DFT results

1. rhombohedral ordered Cd0.75Hg0.25SbAs (space group R3m), (0001) biaxial strain, ε = +3%: DFT-HSE06 density of states within about 0.4 eV of the Fermi level 0.337 states/eV per atom, mean in-plane stress, positive in tension 2.026 GPa
2. monoclinic La6Te4SO (space group C2/m), at p = 2 GPa: DFT-r2SCAN density of states within about 0.4 eV of the Fermi level 0.552 states/eV per atom
3. monoclinic KRbAuBr3Cl (space group Pm): AM05 density of states within about 0.4 eV of the Fermi level 0.317 states/eV per atom, highest zone-centre vibration of the computed cell 231.6 cm⁻¹
4. tetragonal YAg4Zn2 (space group I4/mmm): AM05 density of states within about 0.4 eV of the Fermi level 0.432 states/eV per atom
5. AlB2-type manganese diboride, +2.25% shear deformation between [0001] and [11-20]: DFT-PBEsol density of states within about 0.4 eV of the Fermi level 0.272 states/eV per atom, highest zone-centre vibration of the computed cell 902.3 cm⁻¹, energy relative to the unstrained cell 1.801 meV/atom, shear stress 3.460 GPa
6. orthorhombic Co4AlIn2Ge (space group Pmmm): DFT-PBEsol density of states within about 0.4 eV of the Fermi level 0.632 states/eV per atom, spin polarisation near the Fermi level 5.45 %, shear modulus (Hill average) 72.88 GPa, Young's modulus (Hill average) 190.2 GPa, highest zone-centre vibration of the computed cell 294.4 cm⁻¹, largest spin moment on one atom 0.623 μB
7. monoclinic Mg5NbO6 (space group C2/m): MS-PBEl (remark: doubtful: a missing or small moment may come from starting with too little spin, or none) density of states within about 0.4 eV of the Fermi level 0.575 states/eV per atom
8. orthorhombic MoWIrCu (space group F222): vdW-DF-C09 density of states within about 0.4 eV of the Fermi level 0.934 states/eV per atom